At the HSE level, CdCoF₅ (Immm, No. 71) (+1.2% shear, axes [010] and [001]) shows a maximum spin magnetic moment on a single atom of 3.338 μB, an energy difference ΔE with respect to the unstrained lattice of 0.056 meV atom⁻¹ and a σ_shear of 0.041 GPa.